Calculated properties

formula	system	theory	remark	result
amorphous In-Ga oxide (In:Ga = 1:1)	O atom (neighbours Ga at 1.84 Å (which has 4 O), In at 2.08 Å (6 O), In at 2.23 Å (7 O), In at 2.37 Å (6 O)), defect-free, quenched sample 4, 1 eV broadening, energy scale calibrated to ZnO's measured peak	LAK with a full core hole on r2SCAN geometries	not checked against measurements; a learned potential made the glass	O K-edge σ_abs at peak 1 of 2 0.84 Mb; peak absorption cross section at the oxygen K edge (2nd peak out of 2) 0.96 Mb
a-InGaZnO4 at a low density of 5.24 g/cm³	O atom (neighbours Zn at 1.87 Å (which has 3 O), Zn at 1.98 Å (4 O), Zn at 2.08 Å (4 O), In at 2.20 Å (3 O); 2.55 Å from the defect) at an O vacancy (charge 0; the missing O was bonded to 3 In and 1 Zn; nearest metals In at 1.5 Å, In at 2.0 Å, Zn at 2.8 Å, In at 2.8 Å and In at 3.3 Å), smeared by 1 eV, energy axis anchored to the peak position measured for ZnO	LAK with a full core hole on r2SCAN geometries	not checked against measurements; a learned potential made the glass	O K-edge σ_abs at peak 1 of 4 0.86 Mb; peak absorption cross section at the oxygen K edge (2nd peak out of 4) 0.87 Mb; O K-edge XANES peak cross-section (peak 3 of 4) 0.52 Mb; O K-edge absorption cross section at the 4th of 4 peaks 0.37 Mb
a-InGaZnO (In:Ga:Zn = 2:1:2)	O atom (neighbours Zn at 2.00 Å (which has 4 O), In at 2.09 Å (6 O), In at 2.10 Å (5 O)), undefected host, quenched structure no. 1, broadening width 1 eV, energies corrected to reproduce the experimental peak in ZnO	r2SCAN with half a core hole	not checked against measurements; a learned potential made the glass	O K-edge σ_abs at peak 1 of 3 0.74 Mb; peak absorption cross section at the oxygen K edge (2nd peak out of 3) 0.99 Mb; O K-edge XANES peak cross-section (peak 3 of 3) 0.99 Mb